Simulation summary

Ge₃C (R3m), (11-20) slab, 3.6 Å film by PBEsol -> avg. NN distance rNN 2.018 Å, z_max − z_min of the slab's atomic positions 3.020 Å, minimum nearest-neighbour distance 1.867 Å
TaNb₂N₃, (10-10) slab, about 7 Å thick ({11-20} on the underlying hexagonal axes), with As for the outermost N by PBE -> avg. NN distance rNN 2.309 Å, vertical distance between the top and bottom atoms 7.703 Å, nearest-neighbour separation between a substitutional atom and the host film 2.709 Å
FeB-type YNi (Pnma), (001) surface, 10.8 Å film by PBEsol -> avg. NN distance rNN 2.586 Å, z_max − z_min of the slab's atomic positions 9.511 Å, minimum nearest-neighbour distance 2.419 Å
KLaAl8 (C2/m), (010) surface, 8.9 Å film by PBE -> avg. NN distance rNN 2.807 Å, z_max − z_min of the slab's atomic positions 7.752 Å, minimum nearest-neighbour distance 2.623 Å